Simulation summary

## Ir$_{2}$Y$_{2}$Si (C2/c)
Eliashberg theory (on r2SCAN's linear response, with PBEsol's spin-orbit correction) results
clean-limit coherence length (r2SCAN, with any SOC correction): 89 nm
λ⟨ω²⟩ (r2SCAN, with any SOC correction): 157 meV²
logarithmic average phonon frequency ω$_{log}$ in r2SCAN, including any spin-orbit correction: 12.1 meV

## ThLa$_{4}$SbTe$_{4}$ (I4/m), spin-orbit: if heavy
Eliashberg theory (on r2SCAN's linear response, with PBEsol's spin-orbit correction) results
clean-limit coherence length (r2SCAN, with any SOC correction): 2395 nm
λ⟨ω²⟩ (r2SCAN, with any SOC correction): 46 meV²

## HfZr2N (Immm), spin-orbit: if heavy
Eliashberg theory (on r2SCAN's linear response, with PBEsol's spin-orbit correction) results
clean-limit coherence length (r2SCAN, with any SOC correction): 4531 nm
λ⟨ω²⟩ (r2SCAN, with any SOC correction): 243 meV²

## Rh$_{2}$HfSc (Fm$\bar{3}$m)
Eliashberg theory (on r2SCAN's linear response, with PBEsol's spin-orbit correction) results
clean-limit coherence length (r2SCAN, with any SOC correction): 352 nm
λ⟨ω²⟩ (r2SCAN, with any SOC correction): 123 meV²
logarithmic average phonon frequency ω$_{log}$: 11.1 meV

## Nb$_{2}$HfC$_{3}$ (P$\bar{3}$m1)
Eliashberg theory (on r2SCAN's linear response, with PBEsol's spin-orbit correction) results
clean-limit coherence length (r2SCAN, with any SOC correction): 78 nm
λ⟨ω²⟩ (r2SCAN, with any SOC correction): 1190 meV²
logarithmic average phonon frequency ω$_{log}$ in r2SCAN, including any spin-orbit correction: 28.3 meV